DFT results

Task: estimate the r2SCANh result for AlPSSe3 (#1).
Answer: calculated band-gap energy 2.5 eV

Task: estimate the HISS result for MgCd3S4 (P-43m).
Answer: calculated band-gap energy 3.1 eV

Task: estimate the HSE06 result for intermetallic La2Co8AlGa (#71).
Answer: calculated band-gap energy 0.0 eV

Q: What does r2SCAN+D3(BJ) give for HOF (P212121)?
A: The calculated band-gap energy is 4.3 eV.

Task: estimate the r2SCAN+SOC result for Rb2NaGaI4 (rubidium sodium gallium iodide) (#10).
Answer: calculated band-gap energy 3.3 eV

Task: estimate the HSE06 result for intermetallic Ca4Mg (#87).
Answer: calculated band-gap energy 0.0 eV

Q: What does r2SCAN give for KAgTe (potassium silver telluride) (#187)?
A: The calculated band-gap energy is 0.7 eV.

Q: What does HSE06 give for BaSrGe4As4 (P2/m) (remark: doubtful: the k-mesh, or the interpolation on it, may be too coarse)?
A: The calculated band-gap energy is 0.2 eV.